{"compound": "CaCo2AsN", "space_group": "Cmcm", "method": "r2SCAN+rVV10", "volume [Å³ per atom]": 13}
{"compound": "rhombohedral Tb4Se3", "space_group": "R-3m, rhombohedral", "method": "r2SCAN+rVV10", "volume [Å³ per atom]": 26}
{"compound": "trigonal SrTiTeO6", "space_group": "P-31c, trigonal", "method": "r²SCAN", "volume [Å³ per atom]": 14}
{"compound": "Bi2O2(SO3)", "space_group": "P1", "method": "r2SCAN+rVV10", "volume [Å³ per atom]": 14}